First-principles data

compound & system & method & remark & BDE at 0 K [eV] \\
\hline
gas-phase dissociation LaCl$_{3}$(thf) → LaCl$_{3}$ + THF & thf: tetrahydrofuran & PBE0-D3(BJ)//ωB97X-D3(BJ) & not checked against measurements & 1.32 \\
removal of NiPr$_{2}$ from gaseous PH$_{2}$(NiPr$_{2}$) to leave PH$_{2}$ & - & r2SCAN-D4//ωB97X-D3(BJ) & not checked against measurements & 2.39 \\